Simulation summary

| Formula | Symmetry | Functional | Reflectance at 450 nm [%] | Reflectance at 550 nm [%] | Reflectance at 633 nm [%] | Reflectance at 650 nm [%] |
|---|---|---|---|---|---|---|
| hexagonal Zr₆NiAu₂ | P-62m | r2SCAN meta-GGA | 53 | 60 | 55 | 55 |
| trigonal KMnTc₂O₈ | P-3m1 | r2SCAN meta-GGA | 19 | 11 | 19 | 21 |
| tetragonal La₅RhTe₄ | I4/mmm | r2SCAN+rVV10 | 28 | 22 | 23 | 23 |
| SrCuBi2 | P4/nmm | r2SCAN+rVV10 | 35 | 31 | 54 | 57 |
| triclinic ZrTi₂Ni₆ | P-1 | r2SCAN meta-GGA | 60 | 51 | 48 | 47 |
| LiCrAsO | Pmma | r2SCAN meta-GGA | 33 | 31 | 31 | 31 |
| monoclinic Ni₄Au₂Sn₇ | C2/m | r2SCAN meta-GGA | 58 | 60 | 60 | 60 |
| orthorhombic RhIrPd | Pmmn | r2SCAN meta-GGA | 76 | 80 | 81 | 81 |
| tetragonal Hf₆ZnAl | P4/mmm | r2SCAN meta-GGA | 56 | 60 | 59 | 60 |
| tetragonal Ca₄Mg₃Cu | P4/mmm | r2SCAN meta-GGA | 57 | 55 | 62 | 63 |
| cubic Mn₃AuN | Pm-3m | r2SCAN meta-GGA | 44 | 45 | 49 | 47 |
| cubic Sc₃ZnC | Pm-3m | r2SCAN meta-GGA | 56 | 51 | 40 | 39 |
| orthorhombic Cu₄Zn₂Ge | Cmmm | r2SCAN meta-GGA | 63 | 70 | 76 | 77 |
| cubic NbNiCuIn | F-43m | r2SCAN meta-GGA | 48 | 52 | 49 | 48 |
| monoclinic Ca₃Ni₂As₄ | C2/m | r2SCAN meta-GGA | 41 | 44 | 47 | 47 |
| L12 TmPt₃ | - | r2SCAN meta-GGA | 65 | 56 | 45 | 45 |